Calculated properties

IrMg3 (P63/mmc, hexagonal) / LAK (remark: doubtful) / density of electronic states g(E) within roughly 0.2 eV on either side of the Fermi level 0.300 states/eV per atom
ordered Mg0.5Zn0.5O (P-4m2, tetragonal), (001)-plane biaxial strain: -0.5% / rigid-ion Morse (force field) / mean atomic volume 11.9 Å³ per atom
Zr2SiN4 (Pm, monoclinic) / revTPSS / effective mass of electrons 0.94 m_0
TiP-type HfP (P63/mmc) / GGA-PBEsol / ρ_calc 9.867 g/cm3 / nearest-neighbor distance averaged over all atoms 2.573 Å / a-axis lattice constant 3.634 Å / c-axis lattice parameter 12.33 Å / mean bond length between the Hf site and its 6 nearest neighbours 2.605 Å [experiment: density 9.78 g/cm³ (X-ray), a = 3.65 Å (hexagonal)]